SiO2(101) (α-cristobalite, 4.9 single silanols/nm²), reaction Si-O-H* + ZrCl4 → Si-O-ZrCl3* + HCl (next cycle's ligand exchange; following O-H* + SiCl4 → O-SiCl3* + HCl and then O-SiCl3* + H2O → O-SiCl2(OH)* + HCl and then O-SiCl2(OH)* + H2O → O-SiCl(OH)2* + HCl and then O-SiCl(OH)2* + H2O → O-Si(OH)3* + HCl; the grafted Si is bonded to one O of the surface), cell area 1.63 nm² by transition-state theory on HSE06-D3(BJ)//r2SCAN+rVV10 with a ωB97M-V cluster correction (remark: r2SCAN+rVV10 missed its lab check on barriers) -> log10 of the rate constant of crossing the barrier in s⁻¹ (from the adsorbed state, 100 °C) 1.5, log10 of the rate constant of crossing the barrier in s⁻¹ (from the adsorbed state, 200 °C) 4.0, log10 of the rate constant of crossing the barrier in s⁻¹ (from the adsorbed state, 300 °C) 5.6, log10 of the rate constant of crossing the barrier in s⁻¹ (from the adsorbed state, 400 °C) 6.7
clean Ge(100)-p(2×2) with buckled dimers, reaction MeOH → OMe* + H* (dissociative adsorption), 1.28 nm² supercell by transition-state theory on r2SCAN+rVV10 (remark: this method missed its lab check on barriers) -> log10 of the rate constant of crossing the barrier in s⁻¹ (from the adsorbed state, 300 °C) 6.5, log10 of the rate constant of crossing the barrier in s⁻¹ (from the adsorbed state, 400 °C) 7.4